Simulation summary

HSE gives GdYAl2O6 [No. 31] a computed electronic band gap of 7.0 eV.